Calculated properties

1. bare a-HfO2, recoil ejection of O from the surface, 1.19 nm² slab at 0 K, O launched at 11.48 eV along the outward normal from 2.20 Å below the top atom, 4 bonds to substrate Hf, single run: r2SCAN molecular dynamics (remark: a learned potential made the glass) greatest force pulling the O back 5.18 eV/Å, rise of the O at the greatest force 1.61 Å, angle of its flight from the normal (as the O comes clear) 11 degrees, kinetic energy of its lateral motion (as the O comes clear) 0.03 eV, kinetic energy of the slab (as the O comes clear) 0.52 eV, largest displacement in the slab (as the O comes clear) 0.21 Å